DFT results

Compound  Symmetry  Case  Theory  Remark  Result
CuZnO2  P3m1  -  GGA-PBE  -  DOS within ~0.4 eV of EF 0.615 states/eV per atom; spin polarization P close to the Fermi level -12.92 %; maximum local spin moment 0.234 μB
CuGe2Zn3O6  P4mm  -  MS2  doubtful  DOS within ~0.4 eV of EF 0.146 states/eV per atom
Mo2WTaSe8  Cm  +1.5% uniaxial strain along [001]  GFN1-xTB (tight binding)  -  DOS within ~0.4 eV of EF 0.302 states/eV per atom; strain energy Es 1.833 meV/atom; σ_uniaxial (tensile > 0) 2.066 GPa
ZrW3S4Se4  P-6m2  -2.4% biaxial strain in the (0001) plane  PBE+D3(BJ)  -  DOS within ~0.4 eV of EF 0.282 states/eV per atom; strain energy Es 14.88 meV/atom; direction-averaged in-plane stress σip (positive for tension) -4.916 GPa
NbZr5N6  P-3m1  -  GGA-PBE  -  DOS within ~0.4 eV of EF 0.357 states/eV per atom
ZrHfCN  P21/m  -  TPSS  -  DOS within ~0.4 eV of EF 0.238 states/eV per atom
InB5P6  P-62m  -  GFN1-xTB (tight binding)  -  DOS within ~0.4 eV of EF 0.078 states/eV per atom
WMo2N3  Cmc21  at 7.5 GPa  WC  -  DOS within ~0.4 eV of EF 0.457 states/eV per atom